Ga6TeSe2S3, two-dimensional structure, uniaxial strain of +1.6% parallel to the shortest primitive vector
functional: DFT-r2SCAN
computed band gap: 2.18 eV

tetragonal HfZrSi2O8 (space group I-4m2, tetragonal)
functional: HSE06@PBE
computed band gap: 6.98 eV

tetragonal Ba2ZrHfO6 (space group P4/mmm, tetragonal)
functional: PW91
computed band gap: 3.28 eV

monoclinic HfSi5N8 (space group Pm, monoclinic)
functional: SCAN
computed band gap: 3.39 eV